Crystal  Space group  Case  expt.  Functional  Remark  Result
cubic ZrN  -  N<sub>i</sub><sup>0</sup>, supercell size: 32 atoms, chemical potential limit: N-rich  -  r²SCAN+rVV10  doubtful: it includes the strain energy of another functional's geometry  E<sub>f</sub> 2.46 eV
ordered ZnS<sub>0.8</sub>Te<sub>0.2</sub>  No. 119  (100)-oriented surface, 7.8 Å thick film  -  r2SCAN  -  mean nearest-neighbour distance 2.315 Å; slab thickness between the outermost nuclei 6.906 Å; minimum nearest-neighbour distance 2.267 Å
HfTiTa2O8  I4/mmm  -  -  PBE  -  largest on-site spin moment 0.812 μB
hexagonal close-packed Y  -  (10-11)-oriented surface, 8.2 Å thick film  Y (hcp, P63/mmc): work function = 3.1 eV (polycrystal)  LDA  -  WF 3.42 eV
CdZnTe2  I-42d  -  -  bond-order (force field)  -  volume per atom 30.5 Å³/atom
CsKS  No. 216  -  -  PBEsol  -  formation energy per atom -1.05 eV atom⁻¹
Co3Se4  C2/m  (001) surface, 5.4 Å film  -  PBE  -  mean nearest-neighbour distance 2.218 Å; slab thickness between the outermost nuclei 4.470 Å; minimum nearest-neighbour distance 2.182 Å
In<sub>3</sub>PAs<sub>2</sub>  No. 156  S<sub>P</sub>, 1 out of 4  -  PBEsol  -  theoretical occupied-unoccupied gap 0.000 eV
C15 LaRu<sub>2</sub>  -  Pt<sub>Ru</sub>, 1 out of 16  -  BLYP  -  density of states within about 0.4 eV of the Fermi energy 1.324 states/eV per atom
Ti2Sn  P63/mmc  (11-20) surface, 7.0 Å film  -  PBEsol  -  density of states within about 0.2 eV of the Fermi energy 1.321 states/eV per atom
AuCuSn8  C222  (010) surface, 11.8 Å film  -  PBE  -  mean nearest-neighbour distance 2.779 Å; slab thickness between the outermost nuclei 8.714 Å; minimum nearest-neighbour distance 2.727 Å
Li2O  Fm-3m  (111) surface, 10.7 Å film  -  PET-MAD-S 1.6+D3(BJ) (machine-learned potential)  -  surface energy per unit area 1.02 J/m^2